Simulation summary

[r2SCAN] barium titanium sulfide Ba3TiS5 (#140): mass density = 4.10 g/cc, decomposition energy (negative if stable) = -6 meV/atom, cohesive energy of the solid = 5.04 eV atom⁻¹
[vdW-DF-cx] Pb3O2(OH)2·H2O (#137): mass density = 5.95 g/cc, decomposition energy (negative if stable) = 11 meV/atom
[r2SCAN+rVV10] Li4RbAsI2 (#123): mass density = 3.51 g/cc, decomposition energy (negative if stable) = 21 meV/atom, cohesive energy of the solid = 2.82 eV atom⁻¹
[r2SCAN] strontium lutetium copper oxide Sr2LuCu4O8 (#65): mass density = 6.49 g/cc, decomposition energy (negative if stable) = 21 meV/atom, cohesive energy of the solid = 4.98 eV atom⁻¹, density of states at the Fermi energy = 0.17 per eV per atom
[r2SCAN] Ca-Pd-Ga compound Ca5Pd2Ga (#140): mass density = 3.70 g/cc, decomposition energy (negative if stable) = -9 meV/atom, cohesive energy of the solid = 3.24 eV atom⁻¹, density of states at the Fermi energy = 0.27 per eV per atom
[PBEsol] tantalum molybdenum arsenide TaMo13As (#129): mass density = 10.74 g/cc, decomposition energy (negative if stable) = 42 meV/atom, density of states at the Fermi energy = 0.53 per eV per atom
[r2SCAN+rVV10] SrGaSbO (P63mc): mass density = 5.26 g/cc, decomposition energy (negative if stable) = 27 meV/atom, cohesive energy of the solid = 4.30 eV atom⁻¹
[r2SCAN] Ca2Co20CuB6 (Fm-3m): mass density = 7.64 g/cc, decomposition energy (negative if stable) = 159 meV/atom, cohesive energy of the solid = 4.83 eV atom⁻¹, density of states at the Fermi energy = 0.80 per eV per atom
[r2SCAN+rVV10] CeZnAsN (P4/nmm): mass density = 6.95 g/cc, decomposition energy (negative if stable) = -124 meV/atom, cohesive energy of the solid = 4.64 eV atom⁻¹
[r2SCAN] Ba3Si6O12N2 (R-3): mass density = 4.21 g/cc, decomposition energy (negative if stable) = 50 meV/atom, cohesive energy of the solid = 6.27 eV atom⁻¹
[r2SCAN] Fe4Sb5Te3 (#1): mass density = 7.90 g/cc, decomposition energy (negative if stable) = 77 meV/atom, cohesive energy of the solid = 3.17 eV atom⁻¹, density of states at the Fermi energy = 0.22 per eV per atom
[r2SCAN] barium iridium tantalum oxide Ba2IrTaO6 (#225): mass density = 9.24 g/cc, decomposition energy (negative if stable) = 16 meV/atom, cohesive energy of the solid = 6.29 eV atom⁻¹